First-principles data

With PET-OMat-S (machine-learned potential), we obtain for Hf2PSeS (P1) (remark: doubtful: it includes the strain energy of another functional's geometry) a ΔE_mix vs. R-3m Hf2PSe2 and R-3m Hf2PS2 of -0.061 meV per atom.